First-principles data

compound; space group; case; functional; remark; e²qQ/h for ⁶⁹Ga [MHz]; spin-up minus spin-down electron count in the atom's Voronoi cell [electrons]
β-Ga2O3; C2/m; S on O's site next to a vacancy of Ga, charge 0, spin 1/2, on the Ga site with 4 O at a mean 1.84 Å and the O site with 3 Ga at a mean 1.87 Å, about C1 symmetry, nucleus: Ga with 6 O at 1.93 to 2.05 Å, 3.08 Å from the atom with the most spin; r2SCAN on HSE06 geometries; a lower, rearranged state exists; 13.3; 0.004
wurtzite GaN; P6₃mc; Li_Ga-Beᵢ pair, charge +1, spin 1/2, about Cs symmetry, nucleus: Ga with 4 N at 1.89 to 2.03 Å and 1 Li at 2.28 Å, 2.03 Å from the atom with the most spin; PBEsol on HSE06 geometries; -; 26.8; 0.002
sapphire (Al₂O₃); -; C_Al-Ga_Al pair, charge +3, spin 1, about C1 symmetry, nucleus: Ga with 5 O at 1.84 to 2.11 Å, part of the defect, 3.36 Å from the atom with the most spin; DD-PBE0 on HSE06 geometries; -; 28.3; 0.000
ZnGaInO₄; P2/m; N_O-N_O pair, Ga and Zn ordered in rows, charge +2, spin 1, on the O site with 2 Ga and 2 Zn at a mean 1.99 Å and the O site with 3 In and 1 Zn at a mean 2.12 Å, about C1 symmetry, nucleus: Ga with 4 O at 1.87 to 2.13 Å and 1 N at 2.00 Å, 2.81 Å from the atom with the most spin; PBEsol on HSE06 geometries; the ground state is unsure; -15.3; 0.065